r²SCAN-D4//ωB97X-D3(BJ) gives the gas-phase ion-pair formation e⁻ + Hthd → (CH3)3CCCHC(O)C(CH3)3⁺ + OH⁻ + e⁻ (parent molecule: 2,2,6,6-tetramethyl-3,5-heptanedione (enol)) (remark: not checked against measurements) a thermochemical threshold energy at 0 K of 10.26 eV.
rev-vdW-DF2 predicts that Al(CH3CH(CH2)CH3)Cl* → AlCl* + CH3CH(CH2)CH3* on the Al-terminated Al3Ti(110) surface has a Al-C distance in the transition state (breaking bond) of 2.56 Å, a magnitude of the transition state's imaginary frequency (rigid slab) of 42 cm-1, a net Bader charge on the adsorbate in the transition state of -0.87 e and a zero-point correction to the forward barrier of -0.01 eV.
harmonic transition-state theory on r²SCAN+rVV10//rev-vdW-DF2 gives Al(Me-amd)I2(a) → AlI2(a) + Me-amd(a) over CoAl(110) with Al/Co termination (Me-amd: N,N'-dimethylacetamidinate) (remark: the same calculation in rev-vdW-DF2 missed its lab check on barriers; an adsorbate has partly split; the energy of spin polarization is rev-vdW-DF2's; close to its periodic image, so may depend on the cell's size; only an estimate, as no saddle converged; the slab's lower magnetic state isn't used; further bonds break past the saddle) a log10 of the forward rate constant in s⁻¹ (200 °C) of -18.8, a log10 of the forward rate constant in s⁻¹ (300 °C) of -13.6 and a log10 of the forward rate constant in s⁻¹ (400 °C) of -10.0.
DFT-PBEsol gives Nb in Im-3m, No. 229 (under uniaxial tension along [100], all other stress components relaxed) (remark: past the first instability in r2SCAN) a true tensile stress (at 20% tensile strain) of 18.3 GPa.
DFT-PBEsol predicts that Ag at the Σ11 (113)[1-10] symmetric tilt grain boundary of fcc Ir (one impurity atom per 0.86 nm²) (remark: only its sign in r2SCAN was checked against measurements) has a Rice-Wang change in the work of separation per solute atom (negative if embrittling) (solute at its most stable site on either fracture surface) of -1.60 eV.
B3LYP-D4/C-PCM predicts that the second intermediate in the aqueous cleavage of the Si-O bond of Si(OSiH3)F2-OSiH3 (a cluster model of SiO2) by F⁻ with NH4⁺ (3 further explicit waters, etchant at 1 mol/L, its parts already together, associative path; at this point: adduct) has a Si-O distance (bond to the leaving group) of 1.745 Å.
ωB97M-V/SMD//B3LYP-D4 predicts that the Zr-O scission intermediate (ZrO2 model cluster: Zr(OH)2F-OZr(OH)3, etchant: HCl, solvent: water) (3 further explicit waters, etchant at 1 mol/L, its parts already together, a path on which the metal first binds the new group; at this point: with the bond whole and a new group other than water on the metal) has a Zr-O Wiberg bond order (bond to the leaving group) of 0.44, an intrinsic atomic orbital charge on the central Zr of 1.68 e, an intrinsic atomic orbital charge on the leaving O of -0.83 e and a Zr-Cl Wiberg bond order (new bond) of 0.58.
transition-state theory on ωB97M-V//r²SCAN+rVV10 gives tricarbonyl(trimethylenemethane)ruthenium adsorbed on a full inhibitor layer of tris(dimethylamino)(methyl)silane (bound by SiMe(NMe2)3 + H* → SiC5H15N2* + C2H7N; 1.4 per nm²) on OH-terminated amorphous SiO2 (4.1 OH nm⁻²) (supercell area of 1.45 nm²) (remark: not checked against measurements; one patch of a glass that a learned potential made; the slab has a lower form; with estimated vibrations) a Arrhenius activation energy of molecular desorption (250 °C) of 0.58 eV, a log10 of the rate constant of molecular desorption in s⁻¹ (150 °C) of 10.6, a log10 of the rate constant of molecular desorption in s⁻¹ (250 °C) of 12.0 and a log10 of the rate constant of molecular desorption in s⁻¹ (350 °C) of 12.8.
HSE06 on r²SCAN geometries predicts that a Ga atom (bonded to 4 O; 3.52 Å from the defect) at an O vacancy holding one H (charge +1; as H on metal; the missing O was bonded to 3 In and 1 Ga; nearest metals Ga at 1.9 Å, In at 2.5 Å, In at 2.5 Å, In at 2.6 Å and Ga at 3.3 Å) in amorphous InGaZnO4 of low density (5.53 g/cm³) (remark: such values missed their lab check; a learned potential made the glass) has a quadrupole coupling C_Q of ⁷¹Ga of -19.1 MHz.
ωB97M-V//ωB97X-D3(BJ) predicts that the ligand redistribution HfI4(g) + Al(CH3)2Cl(g) → HfClI3(g) + Al(CH3)2I(g) (remark: not checked against measurements) has a reaction enthalpy at 298 K of -3.9 kJ/mol, a Gibbs energy of reaction at 100 °C and 1 bar of -10.5 kJ/mol, a Gibbs energy of reaction at 200 °C and 1 bar of -12.5 kJ/mol, a Gibbs energy of reaction at 300 °C and 1 bar of -14.4 kJ/mol and a Gibbs energy of reaction at 400 °C and 1 bar of -16.5 kJ/mol.
harmonic transition-state theory on optB88-vdW//rev-vdW-DF2 gives H loss from cyclo[C(CH2CH3)(O)CCCHCH]* to the surface, giving cyclo[C(CH2CH3)(O)CCCCH]* + H*, on Ru(10-15) (remark: the same calculation in rev-vdW-DF2 missed its lab check on barriers) a log10 of the forward rate constant in s⁻¹ (200 °C) of 5.7, a log10 of the forward rate constant in s⁻¹ (300 °C) of 7.1, a log10 of the forward rate constant in s⁻¹ (400 °C) of 8.0 and a log10 of the backward rate constant in s⁻¹ (300 °C, per site at unit coverages) of 6.8.
PBE0-D3(BJ)//ωB97X-D3(BJ) gives the gas-phase dissociative electron attachment e⁻ + Rh(SiH3)(CO)4 → Rh(SiH3)(CO)3⁻ + CO (remark: not checked against measurements) a thermochemical threshold energy at 0 K of -0.82 eV.
ωB97X-D3(BJ) predicts that the transition state of the gas-phase reaction Si(CH3)3(OCH3) + Si(OH)3(Si(OH)3) → Si(CH3)3(Si(OH)3) + Si(OH)3(OCH3) (singlet path; second reactant: a molecular model of an oxygen vacancy, which is an Si-Si bond; surface modeled: silica) has a Si-O distance (forming bond) of 1.76 Å and a Si-O Mayer bond order (forming bond) of 0.73.
B2GP-PLYP-D3(BJ)//ωB97X-D3(BJ) predicts that gaseous GeEt3Cl (name: chlorotriethylgermane) (remark: not checked against measurements; the ion is at best metastable) has an anion vertical detachment energy of 1.89 eV.
transition-state theory on optB88-vdW//r²SCAN+rVV10 gives the reaction N-H* + HfCp(NMe2)3 → N-Hf(C5H5)(NMe2)2* + HNMe2 (HfCp(NMe2)3 = (cyclopentadienyl)tris(dimethylamido)hafnium) at a full inhibitor layer of butanoic acid (bound by nPrCOOH + NH2* → C4H7O2* + NH3; 4.3 per nm²) on non-crystalline Si3N4 with 4.3 surface NH2 and 4.3 surface NH per square nanometer (1.16 nm² periodic slab, gas held at 10 Pa) (remark: not checked against measurements; from a constrained structure, not a true saddle; its edge-sharing tetrahedra may be unusually reactive; one patch of a glass that a learned potential made; the final products' energy is unknown; the slab has a lower form; with estimated vibrations) a log10 of the net rate per site in s⁻¹, ignoring competing reactions (150 °C) of -60.7, a log10 of the net rate per site in s⁻¹, ignoring competing reactions (250 °C) of -49.9 and a log10 of the net rate per site in s⁻¹, ignoring competing reactions (350 °C) of -42.6.
ωB97M-V//r²SCAN+rVV10 gives the reaction Hf* + 4 F* + 2 pyridine(g) → Hf vacancy + HfF4(py)2(g) (py = pyridine) at a top Hf atom (originally bonded to already come out onto the surface, 6.3 Å from its site, and has 6 F) on fluorinated m-HfO2(-111), F areal density 18.3 × 10¹⁴ cm⁻² (reconstructed surface, 1.31 nm² cell) (remark: not checked against measurements; the surface has many rebuilt forms, and lower ones may exist; the surface is metastable, as it has a lower form) an overall reaction energy per atom removed of 0.66 eV.
PBEsol + dilute-defect thermodynamics gives the V_Al defect in Al3Ta in I4/mmm, No. 139 (Al 4d site, D0_22 structure) (remark: not checked against measurements) an effective formation energy at low temperature (stoichiometric crystal) of 1.96 eV.
DFT-PBEsol gives the (331) surface of CoSi2 (fluorite structure, unreconstructed, terrace ending in a whole Si-Co-Si layer, vicinal to (111), lowest-energy edge termination in PBEsol at midway chemical potentials, whose least coordinated atom is Co with 6 neighbours, stoichiometric) (remark: not checked against measurements) a work function of 4.95 eV.
rev-vdW-DF2 gives adsorbed cyclo-CCHCHCHCH on the (211) surface of rhodium a shortest bond from adsorbate C to surface Rh of 1.97 Å, a longest C-C bond length within the adsorbate of 1.47 Å and a longest C-H bond length within the adsorbate of 1.10 Å.
DFT-r2SCAN gives the Li_Zr defect in monoclinic ZrO2 in P2_1/c, No. 14 (μ_tot(q = -1) = 0 μB, μ_tot(q = -2) = 1 μB) (remark: one charge is never the lowest (negative U); one vibration describes it poorly; the host also self-traps holes; from an extrapolated curve; such barriers missed their lab check, and real ones can be far lower) a classical capture barrier from the configuration-coordinate curves (hole capture at charge -2) of 0.57 eV and a Marcus capture barrier (hole capture at charge -2) of 0.34 eV.
rev-vdW-DF2//r²SCAN+rVV10 gives the reaction Ga (adatom) + Ge (top layer) → Ga (top layer) + Ge (adatom) (an adatom's exchange into the top layer) on clean Si(001)-2×1, with its top layer of Ge (2.36 nm² cell) (remark: not checked against measurements) a reaction energy of 0.39 eV.
spin-polarized r²SCAN+rVV10 on geometries relaxed without spin predicts that a shorted capacitor of tetragonal (P4mm) BaTiO3 (001) between RuO2-ended SrRuO3(001) electrodes (17 cation planes thick, ending in BaO, cubic perovskite SrRuO3 strained to fit the film, abrupt single-domain model, with Pb in place of all the outermost cations at its top interface, at the bottom electrode) (remark: the same calculation in r2SCAN+rVV10 missed its lab check; sensitive to spin; a band edge is near the Fermi level in r2SCAN+rVV10, so carriers may spill into the film; includes any change in the interface's bonding) has a change in the electron barrier on polarization switching (pointing away from the electrode minus toward it) of 0.77 eV.
r²SCAN ΔSCF on r²SCAN+rVV10 geometries predicts that a C atom (bonded to 2 O and C) of intact adsorbed EtCOOH on OH-terminated m-HfO2(-111) (terminal OH: 2.3 nm⁻², bridging OH: 2.3 nm⁻²) (surface coverage 0.76 nm⁻²) (remark: not checked against measurements; at best metastable, as a reacted form is lower) has an initial-state part of the C 1s shift (relative to C bonded to 2 O and C in gaseous EtCOOH) of 0.89 eV.
r²SCAN on r²SCAN+rVV10 geometries predicts that a Se atom (in HSe; bonded to H, and to Si of the surface) of reacted H2Se (split into HSe (on Si) and H (on Si)) on bare Si(100) in the p(2×2) buckled-dimer reconstruction (surface coverage 0.85 nm⁻²) (remark: other products may be lower) has a Bader charge of Se (ground state) of -0.49 e, a Bader charge of Se (with the core hole, counting its charge) of -0.18 e and an adsorbate's gain of Bader electrons with the core hole (which overstates the charge transfer) of 0.40.
B2GP-PLYP-D3(BJ)//ωB97X-D3(BJ) predicts that F-atom loss on electron ionization of gaseous WF3(OH) (products: WF2(OH)⁺ + F + 2 e⁻) (remark: not checked against measurements; a ground state's spin is unsure) has a thermochemical threshold energy at 0 K of 13.17 eV.
DFT-r2SCAN predicts that an O atom (bonded to 2 Ga and 1 Zn; 3.00 Å from the defect) at interstitial H (charge +1; as a hydroxyl; nearest metals Ga at 2.2 Å, Ga at 2.3 Å, Ga at 2.6 Å, Ga at 2.8 Å and Ga at 3.4 Å) in gallium zinc oxide (amorphous, 2 Ga per 1 Zn) (remark: not checked against measurements; a learned potential made the glass; without the cell's charged background, about 0.2 eV higher per unit of positive charge; with the core hole its sign may differ) has an initial-state O 1s binding-energy shift (relative to its element's mean in the defect-free film) of 0.26 eV and an initial-state O 1s binding-energy shift (relative to the same atom without the defect) of 0.02 eV.
r²SCAN-D4/SMD//B3LYP-D4 predicts that aqueous-phase scission of the gallium–arsenic bond in Ga(OH)2(H2O)-AsH2 (a molecular model for GaAs) by the HF2⁻ ion (3 extra explicit H2O, [etchant] = 1 M, incoming ligand coordinates to the metal first) (remark: this method missed its lab check; the change with temperature is unreliable; the metal has fewer neighbors than in many solids, so may react far more easily than its film; the metal may hold too few waters; ωB97M-V's barriers on metals are below measured ones) has a log10 of the Eyring rate per bond in s⁻¹ (80 °C, 1 mol/L of etchant) of 1.0.
ωB97M-V//ωB97X-D3(BJ) gives the gas-phase addition of HI to MoO2Cl2 to form MoO(OH)Cl2I a Eckart tunneling factor at the highest transition state (100 °C) of 2.2, a Eckart tunneling factor at the highest transition state (200 °C) of 1.6, a Eckart tunneling factor at the highest transition state (300 °C) of 1.4 and a Eckart tunneling factor at the highest transition state (400 °C) of 1.3.
ωB97M-V//ωB97X-D3(BJ) gives the reaction SnCl3(NH2)⁺(g) → SnCl3⁺(g) + NH2(g) (remark: not checked against measurements) a dissociation energy at 0 K of 1.99 eV.
transition-state theory on r²SCAN-D4//PBE0-D3(BJ) predicts that the gas-phase reaction Sc(dmap)3 + H2O → Sc(OH)(dmap)2 + Hdmap (dmap: 1-dimethylamino-2-propoxo) (remark: not checked against measurements; the saddle lies below the separated products; the reactants first form a complex; the barrier from the reactants' complex may be much higher) has a log10 of the rate per molecule in s⁻¹ under 100 Pa of the co-reactant (200 °C) of 3.9, a log10 of the rate per molecule in s⁻¹ under 100 Pa of the co-reactant (300 °C) of 3.5 and a log10 of the rate per molecule in s⁻¹ under 100 Pa of the co-reactant (400 °C) of 3.2.
rev-vdW-DF2//r²SCAN+rVV10 gives the reaction Mo(PhEt)2 → C16H19Mo* + H* (by C-H scission; Mo(PhEt)2 = bis(ethylbenzene)molybdenum) at a full inhibitor layer of acetic acid (bound by AcOH → C2H3O* + O* + ½ H2; 3.9 per nm²) on bare Mo(110) (1.54 nm² cell) (remark: not checked against measurements) a transition-state energy (relative to the separated reactants) of 1.75 eV, a shift of the transition-state energy by the inhibitor (inhibited less uninhibited surface, each at its best site) of 4.84 eV and a reaction energy (from the separated reactants to the adsorbed products) of 1.06 eV.
PBE0-D3(BJ)//ωB97X-D3(BJ) predicts that the gas-phase ion-pair formation e⁻ + BMe2(NEtMe) → BMe(NEtMe)⁺ + CH3⁻ + e⁻ (remark: not checked against measurements) has a thermochemical threshold energy at 0 K of 9.87 eV.